Formula	Space group	Theory	Result
K₂VW₃O₁₂	#12	r²SCAN+U	nearest neighbours (W–O) 1.87 Å; nearest neighbours (V–O) 1.90 Å; nearest neighbours (K–O) 2.96 Å
Ti₃InCN	#164	r2SCAN meta-GGA	nearest neighbours (Ti–N) 2.06 Å; nearest neighbours (Ti–C) 2.07 Å; nearest neighbours (Ti–In) 2.99 Å
Rb₂PuO₃	#12	r2SCAN meta-GGA	nearest neighbours (Pu–O) 2.27 Å; nearest neighbours (Rb–O) 2.70 Å
Ba₃Ag₂Sn₃	#63	r2SCAN meta-GGA	nearest neighbours (Sn–Sn) 2.81 Å; nearest neighbours (Ag–Sn) 2.87 Å; nearest neighbours (Ba–Ag) 3.56 Å; nearest neighbours (Ba–Sn) 3.56 Å
PbPa₂O₇	#166	r2SCAN meta-GGA	nearest neighbours (Pa–O) 2.09 Å; nearest neighbours (Pb–O) 2.30 Å
SrMn₃Br₈	#166	r²SCAN+U+rVV10	nearest neighbours (Mn–Br) 2.71 Å; nearest neighbours (Sr–Br) 2.96 Å
ZnIn₃Ga₃Ge₂	#189	r2SCAN meta-GGA	nearest neighbours (Ga–Ge) 2.73 Å; nearest neighbours (Zn–Ga) 2.76 Å; nearest neighbours (Zn–In) 2.85 Å
Na₂BaPuBr₈	#10	r²SCAN+rVV10	nearest neighbours (Pu–Br) 2.75 Å; nearest neighbours (Na–Br) 2.85 Å; nearest neighbours (Ba–Br) 3.08 Å
Y₂Co₂Al	#65	r2SCAN meta-GGA	nearest neighbours (Co–Co) 2.22 Å; nearest neighbours (Co–Al) 2.75 Å; nearest neighbours (Y–Co) 2.91 Å
BaNpTcO₆	#149	r²SCAN+U	nearest neighbours (Tc–O) 2.01 Å; nearest neighbours (Np–O) 2.08 Å; nearest neighbours (Ba–O) 2.69 Å
GdNi₄As₂	#136	r2SCAN meta-GGA	nearest neighbours (Ni–As) 2.39 Å; nearest neighbours (Gd–As) 2.88 Å
Cu5Ga3	Cmmm	r2SCAN meta-GGA	nearest neighbours (Cu–Ga) 2.55 Å; nearest neighbours (Cu–Cu) 2.60 Å